{"compound": "amorphous InGaZnO4 (cooled at 3 K/ps)", "system": "O atom (neighbours Ga at 1.89 Å (which has 5 O), Zn at 2.05 Å (4 O), Zn at 2.10 Å (5 O), In at 2.19 Å (4 O)), defect-free, quenched sample 7, 1 eV broadening, energy scale calibrated to ZnO's measured peak", "method": "r2SCAN with half a core hole", "remark": "such values missed their lab check; a learned potential made the glass", "onset of the O K-edge absorption (where the cross-section reaches 0.25 Mb) [eV]": 531.45, "centroid of the O K-edge absorption (over 528 to 548 eV) [eV]": 538.80, "peak energy of the O K-edge absorption (1st of 3 peaks) [eV]": 535.0, "peak energy of the O K-edge absorption (2nd of 3 peaks) [eV]": 536.8, "peak energy of the O K-edge absorption (3rd of 3 peaks) [eV]": 542.5}